crystal  space group  functional  result
WNi9In2  P4/mmm  r²SCAN  reflectance (450 nm) 61 %; reflectance (550 nm) 59 %; reflectance (633 nm) 63 %; reflectance (650 nm) 65 %
Mg₂RbCs₃Cl₈  P3̄m1  r2SCAN+rVV10  mean Bader charge (Cs) 0.89 e; mean Bader charge (Rb) 0.84 e; mean Bader charge (Mg) 1.72 e; mean Bader charge (Cl) -0.87 e
SnULi₂Se₄  P2/m  r²SCAN  electrons per atom (filled shells, U 6d) 2.4; electrons per atom (filled shells, U 5f) 2.9; band centre from the valence band top (filled shells, U 5f) -0.90 eV; electrons per atom (filled shells, Sn 5s) 1.9; band centre from the valence band top (filled shells, Sn 5s) -5.43 eV; electrons per atom (filled shells, Sn 5p) 1.7
Ta₅S₈  P6₃/mmc  r²SCAN  nearest neighbours (Ta–S) 2.45 Å
CuNi₅  P6̄m2  r²SCAN  bulk modulus 202 GPa
Ga₄InCu₃Sr₂  P4̄m2  r²SCAN  formation energy -0.35 eV per atom
GaPtSr₂N  P2₁/m  r²SCAN  wavelength (dip in reflectance) 550 nm; reflectance (dip in reflectance) 25 %
ScHO  F-43m  r2SCAN shifted to the HSE06 gap  refractive index at long wavelengths 2.20; electronic permittivity 4.82; refractive index at 589 nm 2.27; Abbe number 23; onset of direct absorption at 1 per μm 4.99 eV; computed onset above band gap 0.67 eV
VCrCsCl₆  P312  r2SCAN+U+rVV10  electrons per atom (filled shells, Cs 5p) 6.0; band centre from the valence band top (filled shells, Cs 5p) -8.20 eV; electrons per atom (filled shells, Cr 3d) 4.4; band centre from the valence band top (filled shells, Cr 3d) -3.71 eV; electrons per atom (filled shells, V 3d) 3.6; band centre from the valence band top (filled shells, V 3d) -0.90 eV
Nb4SiC2  Cmcm  r²SCAN  unscreened plasma energy of free electrons 3.02 eV; least unscreened plasma energy over polarisations 2.78 eV; lowest plasmon 21.85 eV; sunlight absorbed by an opaque piece 41 %; daylight through a 10 nm film 19 %; width of hyperbolic range 0.00 eV
C14H20N2S2  P21/c  r2SCAN+rVV10  mean Bader basin volume (C) 9.1 Å³; mean Bader basin volume (H) 6.7 Å³; mean Bader basin volume (N) 15.0 Å³; mean Bader basin volume (S) 25.5 Å³
InAgY  P6̄2m  r²SCAN  nearest neighbours (Ag–In) 2.84 Å; nearest neighbours (Y–Ag) 3.09 Å
hexagonal MgB₂  -  r²SCAN  states at the Fermi level per eV per atom of its element (B 2p) 0.30
PuCa₂SrTe₄  P2/m  r2SCAN+rVV10  sizes of spin moments (with spin-orbit coupling, Pu) 5.25 μB; net spin moment (with spin-orbit coupling) 5.75 μB per formula unit
FeZnAc₂O₆  C2/m  r2SCAN+U  site moments (Zn) -0.05 μB; site moments (Fe) 3.59 μB
CuPt₃Ca₃As₄  Pmmm  r²SCAN  volume 19.7 Å³ per atom